First-principles data

compound  space group  case  method  remark  energy of formation [eV]
Nb2CN  R-3m  neutral C interstitial, 28-atom cell, from the pure elements  DFT-LDA  doubtful: it includes the strain energy of another functional's geometry  4.5
InGa3AlSb5  Cm  neutral Al on the Ga site (site 2 of 3), 30-atom cell, from the pure elements  PET-OMat-S (machine-learned potential)  -  0.0
SnBiSbTe4  R3m  neutral Bi on the Sb site, 28-atom cell, from the pure elements  MACE-MPA-0 (machine-learned potential)  doubtful: it includes the strain energy of another functional's geometry  -0.2
SrCu2Sb2  P4/nmm  neutral Cu vacancy defect (5-fold site), 30-atom cell, from the pure elements  PET-MAD-S 1.6 (machine-learned potential)  -  0.0
zinc-blende BP  -  neutral P vacancy defect, 54-atom cell, P-rich  PET-OMat-S (machine-learned potential)  -  5.6
defect chalcopyrite CdIn2Te4  -  neutral Li at an interstitial site, 35-atom cell, from the pure elements  PBE+D3(BJ)  doubtful  -0.8
ZrSnSe4  -  neutral Se vacancy defect (next to 2 Sn and 1 Zr) in a sheet, 36-atom cell, from the pure elements  PET-MAD-S 1.6 (machine-learned potential)  -  0.9
In4Te3  R-3m  neutral In vacancy defect (next to 6 Te), 28-atom cell, In-rich  MACE-MPA-0 (machine-learned potential)  -  0.3